- KO₄RhSn (space group Imma): r²SCAN formation energy relative to the convex hull 135 meV per atom, cohesion energy 4.41 eV per atom, crystal density 5.51 g/cm³, E_form (SOC) -1.425 eV per atom
- F₆Hg₃Te₂V (space group C2/m): r2SCAN+U formation energy relative to the convex hull 0.0 meV per atom, crystal density 6.91 g/cm³, E_form (SOC) -1.835 eV per atom